Task: estimate the r2SCAN with semicore states result for an O atom (bonded to 4 In at 2.09 to 2.28 Å) in a-In-Zn-O (cation ratio In:Zn = 2:1) (defect-free, quenched sample 6) (remark: such values missed their lab check; a learned potential made the glass).
Answer: ¹⁷O quadrupolar coupling constant C_Q -2.38 MHz

Task: estimate the LAK on r2SCAN geometries result for an O atom (bonded to 1 In, 1 Ga and 2 Zn at 1.87 to 2.24 Å) in amorphous oxide with a metal composition of In:Ga:Zn = 5:1:3 (defect-free, quenched sample 6) (remark: such values missed their lab check; a learned potential made the glass).
Answer: ¹⁷O quadrupolar coupling constant C_Q -1.93 MHz